We ran DFT (r2SCAN) on FeNi3Al2 [P-3m1] and found that its total magnetic moment per atom is 0.00 μB/atom. When Au2GaSi2 [Pmm2] is calculated with DFT (r2SCAN), the total magnetic moment per atom is 0.00 μB/atom. We ran r2SCAN+rVV10 on Pb2InGaTe5 [P3m1] and found that its total magnetic moment per atom is 0.00 μB/atom. We ran r2SCAN+rVV10 on CdAl2GeAs4 [I-4] and found that its total magnetic moment per atom is 0.00 μB/atom. We ran r2SCAN+U+rVV10 on Fe(OH)Br [C2/m] and found that its total magnetic moment per atom is 0.00 μB/atom. We ran hybrid DFT (HSE06) on Te8O17F15 [P-1] and found that its total magnetic moment per atom is 0.00 μB/atom. We ran r2SCAN+U on NiCoO3 [Fddd] and found that its total magnetic moment per atom is 0.00 μB/atom. When MgMn2MoO6 [Pna21] is calculated with r2SCAN+U, the total magnetic moment per atom is 0.00 μB/atom. When CuNb2Te4 [Pm] is calculated with DFT (r2SCAN), the total magnetic moment per atom is 0.00 μB/atom. We ran DFT (r2SCAN) on Al4TaNb3O16 [Pm] and found that its total magnetic moment per atom is 0.00 μB/atom. When GaTaO2 [Pmma] is calculated with DFT (r2SCAN), the total magnetic moment per atom is 0.00 μB/atom. We ran DFT (r2SCAN) on V3GaC [Cmcm] and found that its total magnetic moment per atom is 0.00 μB/atom. When NaNi4O8 [C2/m] is calculated with DFT (r2SCAN) (remark: the magnetic order is undecided), the total magnetic moment per atom is 0.08 μB/atom. When YAu3S3 [C2/c] is calculated with r2SCAN+rVV10, the total magnetic moment per atom is 0.00 μB/atom. We ran r2SCAN+U on BaVO3 [I4/mcm] and found that its total magnetic moment per atom is 0.00 μB/atom. We ran DFT-PBEsol on Mg3Hf2Ta2O2N6H2 [R-3m] and found that its total magnetic moment per atom is 0.00 μB/atom.